* BNb11Si11V (120) surface in Amm2: r2SCAN γ_surf 1.73 J/m^2
* Cs2O10Sr2Ta2Ti in Fmm2: r2SCAN heat of formation -3.10 eV per atom